Calculated properties

- O8 Si3 Zr1 (P4̄m2), ε_biax = +3% in the (001) plane, all other strains zero: DFT-PBEsol calculated bandgap 4.65 eV
- C1 In4 N3 (Pm3̄m): MACE-MPA-0 (machine-learned potential) bulk modulus K 169 GPa
- wurtzite Si₀.₅Ge₀.₅ (P6₃mc): GW (G0W0@PBE) calculated bandgap 0.86 eV; vs experiment: Si0.5Ge0.5 (alloy, amorphous): optical gap = 1.43 eV (film, hydrogenated a-Si,Ge:H, about 50 at.% Ge, magnetron sputtered, Tauc plot)
- B1 In1 N4 Sc2 (Cm), in the unit cell of InAl₂BN₄: RPBE calculated lowest direct band-gap energy E_dir 1.635 eV
- ordered Zn₀.₅Cd₀.₅Ga₀.₅Al₁.₅O₄ (R3m), ε_biax = +1.5% in the (0001) plane, all other strains zero: DFT (LDA) mh* (harmonic average over directions) 1.607 m₀
- Cd6 S3 Se1 Te2 (P3m1), +2% equibiaxial strain in (112̄0): DFT (LDA) strain-induced change in total energy 5.061 meV/atom, average in-plane stress (σxx + σyy)/2 (tensile > 0) 1.554 GPa
- B2 O7 Sr1 Ti2 (R32), +3% axial strain in the [112̄0] direction: LDA+U maximum spin magnetic moment on a single atom 0.950 μB
- AgLiNb2O6 (R3), on the lattice of NaLiNb2O6: DFT-PBE (remark: doubtful) average electron effective mass 1.79 m₀